α-quartz SiO2 [P3221], P on Si's site next to a vacancy of O, net spin 1 μB at charge +2 and 0 μB at charge +1, in a metastable form at charge +1 by hybrid DFT (HSE06) (remark: such values missed their lab check) => luminescence band width at 0 K for capture of an electron by the defect with charge +2 0.84 eV
InGaZnO4 quenched into the amorphous state at 270 K ps⁻¹, O atom (bonded to 1 In, 1 Ga and 1 Zn; 3.10 Å from the defect) at interstitial H (charge -1; as H on metal; nearest metals In at 1.8 Å, Zn at 2.0 Å, Zn at 2.5 Å, Ga at 3.2 Å and Zn at 3.2 Å) by LAK on r²SCAN geometries (remark: such values missed their lab check; a learned potential made the glass; usually not the lowest form at this charge; includes a lasting rearrangement of the glass) => electric quadrupole coupling constant C_Q of the O-17 nucleus 4.56 MHz
180° domain wall on (110) in polar orthorhombic (Pca21) Hf0.75Zr0.25O2, a twin that exchanges a and b, by the operation (b,a,-c), cations ordered with one Zr in each 12-atom cell by r²SCAN+rVV10 (remark: not checked against measurements) => calculated bandgap (of a single domain, on the supercell's k-mesh) 4.7 eV, calculated bandgap (with the walls, on the supercell's k-mesh) 4.5 eV, E_VBM − E_VBM(single domain) 0.18 eV, change in conduction band minimum from the single-domain value -0.05 eV
Al(CH3)I2(ads) → AlI2(ads) + CH3(ads) on mixed-terminated (Al/Sc) Al3Sc(111) by r²SCAN+rVV10//rev-vdW-DF2 (remark: this method puts whole depositions too far uphill) => ΔrE for separately adsorbed species 0.40 eV
Ru adatom (single) on Ru(0001), top layer Ru_3Ge in composition by transition-state theory on r²SCAN+rVV10 with PBEsol's prefactor (remark: not checked against measurements; the slab's magnetism may be an artefact; the added element's arrangement is assumed) => adatom hop rate per path along the easy diffusion direction at 25 °C 83000 s⁻¹, adatom hop rate per path along the easy diffusion direction at 100 °C 2.9e+06 s⁻¹, adatom hop rate per path along the easy diffusion direction at 250 °C 1.7e+08 s⁻¹, adatom hop rate per path along the easy diffusion direction at 400 °C 1.6e+09 s⁻¹
SiH2CH3* → CH3* + SiH2* over the Si-terminated (011) facet of IrSi (b < a < c) by rev-vdW-DF2 (remark: this method missed its lab check) => activation energy from the adsorbed reactant 0.86 eV
rutile titanium dioxide, Cu on the Ti site, charge -2, spin 1/2, about C2h symmetry, nucleus: Cu with 6 O at 1.97 to 2.10 Å, part of the defect and with the most spin by DD-PBE0 on HSE06 geometries (remark: transition-metal guests' couplings missed their lab check; the orbital term is left out, and may be large) => axial hyperfine parameter b of copper-63 (A∥ = a_iso + 2b) 260 MHz
amorphous InGaZnO4 capped with amorphous SiO2, O atom (bonded to 1 H at 1.01 Å, 1 Ga at 1.90 Å and 1 In at 2.17 Å; bonded to the added H; 6.8 Å into the amorphous InGaZnO4 from the interface) at an O vacancy with added H (charge +3; 6.3 Å into the amorphous InGaZnO4 from the interface) in a stack by PBEsol ΔSCF on HSE06 geometries (remark: atoms' shifts narrowly missed their lab check; one small model of the interface; includes a wider rearrangement of the stack; atoms move off their sites; the passivant doesn't stay bonded at the defect) => O 1s binding energy shift relative to the average inside the defect-free amorphous InGaZnO4 1.71 eV, O 1s initial-state shift with respect to the average binding energy in the interior of the amorphous InGaZnO4 without the defect 1.09 eV, ΔBE(O 1s), final-state component, w.r.t. avg. BE inside defect-free a-InGaZnO4 0.62 eV
AlMe3 adsorbed on chlorinated α-Al2O3(0001), with 5.1 terminal Cl and 5.1 bridging OH per nm², coverage 0.73 per nm², intact by ωB97M-V//r²SCAN+rVV10 (remark: not checked against measurements; at best metastable, as a reacted form is lower in r2SCAN+rVV10) => E(adsorbate/surface) − E(surface) − ½E(Al2Me6) -0.08 eV
the gas-phase dissociative ionization e⁻ + BCl3(NCMe) → BCl2(NCMe) + Cl⁺ + 2 e⁻, NCMe: acetonitrile by B2GP-PLYP-D3(BJ)//ωB97X-D3(BJ) (remark: not checked against measurements) => thermodynamic energy threshold E_thr at 0 K 16.54 eV
transfer of CH2CCH2 from adsorbed Ir(CH2CCH2) to the Ir(211) surface, leaving an Ir adatom by rev-vdW-DF2 (remark: this method missed its lab check) => activation energy from the adsorbed reactant 0.86 eV
isolated neutral Si–Xe diatomic system, lowest electronic state found, spin-unrestricted by scalar-relativistic LDA (remark: unlike r2SCAN's) => N↑ − N↓ at 0.25 Å separation 0.00
monoclinic HfO2 [P21/c], Si on Hf's site next to Si on Hf's site, charge 0, C1 symmetry by DFT (r2SCAN) => ⟨d(Si–O)⟩ (3 neighbors, defect Si with the smaller minimum Si–O distance) 1.660 angstrom, mean Si–O distance over 3 neighbors of the defect Si with the longer nearest-O distance 1.749 angstrom, total magnetic moment (spin contribution) 0 Bohr magnetons
TS of the addition channel leading to Mo(NH2O)(OH)Cl2 in the gas-phase reaction of MoO2Cl2 with NH3, singlet path, step 2 of 2 by ωB97X-D3(BJ) (remark: spin-contaminated) => r(H–N) of the scissile bond 1.23 angstrom, Mayer bond order (MBO) of the H–N bond cleaved during the reaction 0.58, r(H–O) for the bond made in the reaction 1.28 angstrom, Mayer bond index of the H-O bond that the reaction creates 0.41, r(N–O) for the bond made in the reaction 1.40 angstrom, Mayer bond index of the N-O bond that the reaction creates 1.02
wurtzite GaN with Si on 6.25% of the cation sites and compensating vacancies on 2.08% of the cation sites, stress-free, one quasi-random Ga44Si3N48 cell, lowest unconstrained path found for polarization reversal in 48 formula units by HSE06 on r²SCAN+rVV10 geometries (remark: not checked against measurements) => polarization switching barrier 88.8 meV per formula unit
sublimation 1/2 Ti2(C4H11N)4(NtBu)2Cl4(s) → TiC12Cl2H31N3(g) (C4H11N has SMILES CC(C)(C)N), molecular crystal, space group P21/c, 2 formula units per primitive cell by rev-vdW-DF2 (remark: this method missed its lab check on differences between like compounds; this functional's sublimation energies depend on the pseudopotentials) => E_sub (no ZPE or thermal corrections) 177.0 kJ mol⁻¹, latent heat of sublimation at 298 K, estimated by subtracting 2RT from the static energy 172.0 kJ mol⁻¹